Crystal & System & Method & Remark & Energy of substitution [eV] \\
\hline
L12 NbRu3 & substitutional Pd impurity at the Nb site, 1 in 8 & r²SCAN & doubtful & 2.0 \\